Computed values

Task: estimate the r2SCAN result for barium zincate (P3<sub>1</sub>21, No. 152).
Answer: E<sub>f</sub> -2.26 eV atom⁻¹

Task: estimate the derived from AFQMC on cohesion (with the RPA's size correction) result for BaAl2O(BO3)2 (R32).
Answer: correlation contribution to E<sub>coh</sub> 1.71 eV atom⁻¹

Q: What does r2SCAN give for inverse perovskite Sc<sub>3</sub>InN?
A: The G is 89 GPa and the modulus of elasticity in tension is 212 GPa.

Q: What does r2SCAN give for Ca<sub>2</sub>Fe<sub>7</sub>O<sub>11</sub> (C2/m, No. 12) (remark: not an altermagnet)?
A: The spin polarisation of the current along its most favourable direction is 0.00 %, the max. AM spin splitting is 0.00 eV and the average altermagnetic spin splitting is 0.000 eV.

Q: What does r2SCAN give for Li<sub>3</sub>Ca<sub>2</sub>Ni<sub>3</sub>N<sub>3</sub> (P2/m, No. 10) (remark: the magnetic order is undecided)?
A: The net spin moment is 0.00 Bohr magnetons per atom.

Task: estimate the r2SCAN result for WTc2Si (Fm-3m).
Answer: bulk elastic modulus 304 GPa

Q: What does PBEsol give for antiperovskite Cr<sub>3</sub>GaN?
A: The logarithmic average phonon frequency ω<sub>log</sub> is 25.6 meV, the defect-free London length λ<sub>L</sub> is 58 nm, the superconducting coherence length in the clean limit is 73 nm, the Fermi-surface variation of the superconducting energy gap Δ is 66 % and the electron–phonon coupling constant times mean square phonon energy is 700 meV².

Q: What does r2SCAN give for Zr<sub>2</sub>CdZn<sub>2</sub> (I4/mmm, No. 139)?
A: The G is 42 GPa and the modulus of elasticity in tension is 111 GPa.

Task: estimate the r²SCAN+U result for Na4CrO5 (P1).
Answer: bulk elastic modulus 28 GPa

Q: What does AFQMC on cohesion (with the RPA's size correction) give for calcium orthogermanate (P-3m1, No. 164)?
A: The AFQMC atomization energy per atom is 5.426 eV atom⁻¹ and the correlation share of E<sub>coh</sub> is 35 %.

Task: estimate the the RPA on a reaction (on r²SCAN's orbitals) result for β-molybdenum monoboride.
Answer: energy released on reaction with solid S (RPA) 1.07 eV per S atom

Q: What does AFQMC on cohesion (with the RPA's size correction) give for ZnBeO<sub>2</sub> (Pmc2<sub>1</sub>, No. 26)?
A: The AFQMC atomization energy per atom is 4.923 eV atom⁻¹ and the correlation share of E<sub>coh</sub> is 31 %.